Computed values

Bi₆SeS₅Te₃ (space group Cm)
functional: HSE06+D3
energy of mixing from Bi2Se2Te and Bi2S2Te in the R-3m structure: 0.488 meV/atom

Bi₆Se₄S₂Te₃ (space group Cm)
functional: DFT-LDA
remark: doubtful: it includes the strain energy of another functional's geometry
energy of mixing from Bi2Se2Te and Bi2S2Te in the R-3m structure: 0.259 meV/atom